Computed values

CoMo4NiPt2 (space group Amm2, No. 38) by MACE-MPA-0 (machine-learned potential) => atomic volume 14 Å^3/atom
ScGaN2 (space group Cm) by DFT-r2SCAN (remark: doubtful) => effective mass of electrons 0.34 m_e
F3In2 (space group C2/m, No. 12) by DFT-r2SCAN => enthalpy of formation -2.3 eV/atom
AlFeSe4Sr (space group P4/nbm, No. 125), at 2 GPa by DFT-PBEsol => N(E) within ~0.4 eV of EF 0.447 states/eV per atom, spin polarisation in the vicinity of the Fermi level -12.64 %, largest local spin magnetic moment μ_spin 3.383 Bohr magnetons, MAE (positive for easy axis) -0.168 meV per atom, Ku -1.117 MJ/m³, mL (most magnetic element) 0.068 Bohr magnetons
LuOH (space group F-43m) by DFT-PBEsol => bulk modulus B 143 GPa
As3Ga8P4Sb (space group P3m1, No. 156), -1% uniaxial strain along [11-20] by DFT-HSE06 => calculated energy gap 0.4 eV
D019 MoCo3 (space group P63/mmc) by DFT (LDA) => total magnetic moment per atom 0.0 μB per atom
CGe3Si2 (space group P3m1, No. 156) by LAK => N(E) within ~0.4 eV of EF 0.072 states/eV per atom